Calculated properties

r2SCAN meta-GGA run on GaAlF6 in R-3, no. 148, (01-12) slab finished: ionisation energy = 10.00 eV
the study of doping limits (r2SCAN, against HSE06's band edges) run on Li2Mg5N4 in I-42m, no. 121 finished: p-type pinning energy relative to the VBM = 2.04 eV, n-type pinning energy below the CBM = 0.87 eV, doping limit (lesser of n-type and p-type) = 0.87 eV
r2SCAN meta-GGA run on γ-nickel, (100) slab finished: γ_surf = 2.56 J/m2 [experiment: Ni (Fm-3m): mean surface energy = 1.94 J/m² (at melting point, in vacuum, zero creep)]
r2SCAN+rVV10 run on Zn2ScTe4 in C2/m finished: maximum local magnetic moment = 0.13 Bohr magnetons, μ_0M = 0.00 T, absolute DOS spin polarization at E_F = 0.00 %, FM stabilisation energy against the most favourable competing order = -12 meV per magnetic atom
r2SCAN+rVV10 run on ScHf2Ge4VSe12 in C2, no. 5, (11-1) slab (remark: perhaps lowered by a distortion) finished: γ_surf = 0.35 J/m2
r2SCAN+U run on Cu2Fe2Mo3O12 in Pbcn, no. 60 finished: magnetic moment per atom = 0.00 μB/atom
r2SCAN meta-GGA run on Pt2CuIn in P4/mmm, no. 123, (110) slab finished: workfunction = 4.39 eV
r2SCAN meta-GGA run on Ag2UW2O10 in Pnma, no. 62 finished: formation energy per atom = -2.16 eV/atom
r2SCAN meta-GGA run on Sr2Ta2O7 (strontium pyrotantalate) in Fd-3m, no. 227, (211) slab finished: ionisation energy = 5.20 eV
r2SCAN+rVV10 run on CsSi (cesium monosilicide) in P-43n, no. 218 finished: formation energy per atom = -0.19 eV/atom
r2SCANh run on W8Sb16O47Se in P1 finished: V/N = 14.6 Å^3/atom
HSE06 hybrid DFT run on As2TeSe2 in C2/m, no. 12 finished: calculated direct band gap = 1.13 eV
the study of adsorption in HSE06+D4 (starting from r2SCAN's structures) run on A15 tungsten, (100) slab finished: adsorption energy ΔE_H calculated with HSE06+D4 = -1.07 eV, adsorption energy ΔE_Cl calculated with HSE06+D4 = -2.52 eV, E_ads(H) − E_ads(Cl) (HSE06+D4) = 1.45 eV
r2SCAN meta-GGA run on Rb2MgZn2Si2H10 in C2/c, (010) surface finished: γ_surf = 0.30 J/m2
r2SCAN meta-GGA run on Ca3TeO6 (calcium orthotellurate) in P-31c, no. 163 finished: magnetic moment per atom = 0.00 μB/atom
DFT (PBEsol) run on PbPtTe in P213 finished: formation energy per atom = -0.34 eV/atom